DFT results

Formula, Symmetry, Case, Method, Remark, Result
Ti4Mo3, C2/m, -, GGA-PBEsol, -, D(E) averaged from about 0.2 eV below to about 0.2 eV above EF 1.309 states/eV per atom
ordered Sr0.2Ca0.8Ag, P4/mmm, (001) in-plane biaxial strain of -1%, GGA-PBEsol, -, D(E) averaged from about 0.2 eV below to about 0.2 eV above EF 0.697 states/eV per atom; strain-induced change in total energy 1.274 meV/atom; average of the two in-plane principal stresses (tension taken as positive) -0.770 GPa
AuP2Sn4, C2/m, -, GGA-PBEsol, -, D(E) averaged from about 0.2 eV below to about 0.2 eV above EF 0.330 states/eV per atom
Co3Fe3Pd2, P3m1, same cell size and shape as Co3Pd2Ge3, HSE12s, -, D(E) averaged from about 0.2 eV below to about 0.2 eV above EF 0.388 states/eV per atom; spin polarization near EF -50.32 %; maximum spin magnetic moment on a single atom 3.534 Bohr magnetons
Hf2NiSi4Ta, Pmm2, -, MS2, -, D(E) averaged from about 0.2 eV below to about 0.2 eV above EF 0.506 states/eV per atom
Cu3Al5, C2/m, at 16 GPa, r²SCAN, -, D(E) averaged from about 0.2 eV below to about 0.2 eV above EF 0.298 states/eV per atom
La2MnP4Pd3, P-4m2, -, LDA, not the ground state, D(E) averaged from about 0.2 eV below to about 0.2 eV above EF 0.512 states/eV per atom; spin polarization near EF -37.17 %; maximum spin magnetic moment on a single atom 2.762 Bohr magnetons
FeCo3N, Pm-3m, "+2.4% uniaxial strain along [110], other dimensions held", LDA, -, D(E) averaged from about 0.2 eV below to about 0.2 eV above EF 0.878 states/eV per atom; spin polarization near EF -67.16 %; maximum spin magnetic moment on a single atom 3.004 Bohr magnetons
CoGa2Sc2, Amm2, -, AM05, -, D(E) averaged from about 0.2 eV below to about 0.2 eV above EF 0.698 states/eV per atom
Au3BiSe4, I-42m, -, r²SCAN, -, D(E) averaged from about 0.2 eV below to about 0.2 eV above EF 0.606 states/eV per atom
hexagonal nickel nitride, -, -, MS-B86bl, -, D(E) averaged from about 0.2 eV below to about 0.2 eV above EF 0.589 states/eV per atom
CGeSi, P-3m1, (0001) in-plane biaxial strain of -3.6%, r²SCAN, -, D(E) averaged from about 0.2 eV below to about 0.2 eV above EF 0.155 states/eV per atom
Ca8Rh, Fm-3m, -, HISS, doubtful, D(E) averaged from about 0.2 eV below to about 0.2 eV above EF 0.588 states/eV per atom
Mg4Pt2Ag, R-3m, -2.4% biaxial strain in the (0001) plane, rev-vdW-DF2, -, D(E) averaged from about 0.2 eV below to about 0.2 eV above EF 0.358 states/eV per atom
zirconium triselenide, Cmcm, P = 4 GPa, LDA, -, D(E) averaged from about 0.2 eV below to about 0.2 eV above EF 0.156 states/eV per atom
Ga2MnNiZn4, P4/mmm, -, MGGAC, not the ground state, D(E) averaged from about 0.2 eV below to about 0.2 eV above EF 0.400 states/eV per atom; spin polarization near EF -30.11 %; maximum spin magnetic moment on a single atom 3.947 Bohr magnetons